First-principles data

MgSbSe2I in C2/m by PBEsol (remark: without LO-TO splitting) → highest phonon wavenumber at q = 0 (without LO–TO splitting) 273 cm⁻¹
CdGeTeO6 in P312 by r2SCAN (remark: without LO-TO splitting) → highest phonon wavenumber at q = 0 (without LO–TO splitting) 716 cm⁻¹
Hg4SSe2Te in P2/m by r2SCAN (remark: without LO-TO splitting) → highest phonon wavenumber at q = 0 (without LO–TO splitting) 170 cm⁻¹
Ir2VTaO8 in Immm, biaxial ε_∥ = -0.5%, (001) plane by PET-OMat-S (machine-learned potential) (remark: without LO-TO splitting) → highest phonon wavenumber at q = 0 (without LO–TO splitting) 804 cm⁻¹
Mo4W3Ta in Pmmm, biaxial ε_∥ = +1.5%, (100) plane by PET-OMat-S (machine-learned potential) (remark: without LO-TO splitting) → highest phonon wavenumber at q = 0 (without LO–TO splitting) 242 cm⁻¹
Pt2Ge2TeS in P2_1 by PET-OMAD-S (machine-learned potential) (remark: without LO-TO splitting) → highest phonon wavenumber at q = 0 (without LO–TO splitting) 294 cm⁻¹
InGa5B2Sb8 in R3m, -1% uniaxial strain along [11-20] by MACE-MPA-0+D3(BJ) (machine-learned potential) (remark: without LO-TO splitting) → highest phonon wavenumber at q = 0 (without LO–TO splitting) 487 cm⁻¹
TaMoRu3Rh3 in P-6m2 by PET-OMAD-S (machine-learned potential) (remark: without LO-TO splitting) → highest phonon wavenumber at q = 0 (without LO–TO splitting) 254 cm⁻¹
VTi2SiC4 in P3m1 by PBEsol (remark: without LO-TO splitting) → highest phonon wavenumber at q = 0 (without LO–TO splitting) 775 cm⁻¹
In2Ti2O7 in C2/m, -1% biaxial strain in the (001) plane by r2SCAN (remark: without LO-TO splitting) → highest phonon wavenumber at q = 0 (without LO–TO splitting) 893 cm⁻¹
TaGeSb in P4/nmm by PET-OMat-S (machine-learned potential) (remark: without LO-TO splitting) → highest phonon wavenumber at q = 0 (without LO–TO splitting) 212 cm⁻¹
CdAg2SiSe3Te in Cm by SOGGA (remark: without LO-TO splitting) → highest phonon wavenumber at q = 0 (without LO–TO splitting) 401 cm⁻¹